{"compound": "lithium strontium platinum germanide LiSr2Pt4Ge3", "space_group": "P-4m2, no. 115", "method": "DFT-r2SCAN", "interband contribution to ε2 at 0.5 eV": 69, "interband contribution to ε2 at 0.75 eV": 37, "interband contribution to ε2 at 1 eV": 32, "interband contribution to ε2 at 1.25 eV": 19, "interband contribution to ε2 at 1.5 eV": 20, "interband contribution to ε2 at 2 eV": 9.4}
{"compound": "YIr4Ga6 intermetallic", "space_group": "P-6m2, no. 187", "method": "DFT-r2SCAN", "interband contribution to ε2 at 0.5 eV": 69, "interband contribution to ε2 at 0.75 eV": 68, "interband contribution to ε2 at 1 eV": 40, "interband contribution to ε2 at 1.25 eV": 30, "interband contribution to ε2 at 1.5 eV": 23, "interband contribution to ε2 at 2 eV": 20}